| Crystal | Space group | System | Functional | Computed smallest valence-to-conduction band gap at the same k-point [eV] |
|---|---|---|---|---|
| Ga4TeSe2S | P3m1 | -2.4% biaxial strain in the (0001) plane | RPBE+D3 | 0.685 |